Simulation summary

At the rev-vdW-DF2 level, PdN2F14 (space group I4/m) (under biaxial strain of +3% in the (001) plane) shows an energy relative to the unstrained cell of 1.302 meV/atom and a mean in-plane stress, positive in tension of 0.592 GPa.
At the PET-OMat-S (machine-learned potential) level, HfPdNi2Si4 (space group Pm) (+2.4% strain applied along the [001] axis) shows an energy relative to the unstrained cell of -0.633 meV/atom and a uniaxial stress, positive in tension of -0.462 GPa.
At the MACE-MPA-0 (machine-learned potential) level, PdPtGe (space group P63mc) ((0001) biaxial strain, ε∥ = +2.4%, ε⊥ = 0) shows an energy relative to the unstrained cell of 19.45 meV/atom and a mean in-plane stress, positive in tension of 7.449 GPa.
According to WC, NaBrF2 (space group R-3m) (under biaxial strain of -1.2% in the (0001) plane) has an energy relative to the unstrained cell of 0.611 meV/atom and a mean in-plane stress, positive in tension of -0.461 GPa.
According to EAM (force field), WMo11 (space group Immm) (+3.6% shear strain between [001] and [010]) has an energy relative to the unstrained cell of 7.406 meV/atom and a shear stress of 4.219 GPa.
At the PET-OMAD-S (machine-learned potential) level, Y3TaO7 (space group Cmcm) (+4.5% shear, axes [001] and [100]) shows an energy relative to the unstrained cell of 7.732 meV/atom and a shear stress of 4.249 GPa.
According to PET-OMAD-S (machine-learned potential), CaIrAl4Si2 (space group P4/mmm) (+2.4% shear strain between [100] and [001]) has an energy relative to the unstrained cell of 1.737 meV/atom and a shear stress of 1.314 GPa.
At the PET-MAD-S 1.6 (machine-learned potential) level, Ba2CuAgSb2 (space group P-6m2) (+2% strain along the [11-20] axis, no transverse cell relaxation) shows an energy relative to the unstrained cell of 3.547 meV/atom and a uniaxial stress, positive in tension of 1.790 GPa.